[r²SCAN] cubic Y2O3 in Ia-3, at 300 K: size of cubic forces relative to harmonic forces in per cent for classical thermal motion = 14, 4ph percentage of the scattering rate of heat-carrying modes = 2, percentage of lattice thermal conductivity from wave-like tunnelling = 7